First-principles data

InSb2Te4 [R-3m] by the RPA on the volume (on r2SCAN's orbitals) => equilibrium volume V0 within the random phase approximation (RPA) 31.30 Å³/atom